Calculated properties

r2SCAN ΔSCF on r2SCAN+rVV10 geometries gives a surface Hf atom (bonded to 6 O, and to Cl of the adsorbate; 1.1 Å below the adsorbate-free surface's top heavy atom) beside intact adsorbed MoO2Cl2 on HfO₂(001) (monoclinic, hydroxylated, bridging OH at 7.6 nm⁻²) (adsorbate coverage of 0.95 per nm²) (remark: its lab check passed, but had no case like this; less sure for a transition metal in a compound) a Hf 4f7/2 core-level shift with respect to the substrate line of -0.06 eV, a Hf 4f7/2 core-level shift excluding final-state screening, relative to the same line of the substrate of -0.23 eV and a final-state relaxation term in BE(Hf 4f7/2) − BE(substrate Hf 4f7/2) of 0.17 eV.
r2SCAN predicts that a Zn atom (bonded to 5 O; 3.26 Å from the defect) at an O vacancy with one H 2.3 Å away (charge +1; as H on metal; the missing O was bonded to 1 In, 1 Ga and 2 Zn; the metals nearest to the vacant site are Ga at 2.0 Å, Zn at 2.2 Å, Zn at 2.4 Å, In at 3.0 Å and Ga at 3.1 Å) in amorphous form of InGaZnO₄ (remark: not checked against measurements; a learned potential made the glass; without the cell's charged background, about 0.2 eV higher per unit of positive charge; with the core hole its sign may differ) has an initial-state Zn 1s core-level binding energy shift relative to the Zn average in the defect-free film of -0.69 eV and an initial-state Zn 1s core-level binding energy shift relative to the same atom in the defect-free structure of -0.24 eV.